Calculated properties

PBEsol run on RhSbS (Pmn21) finished: volume = 19 Å³ per atom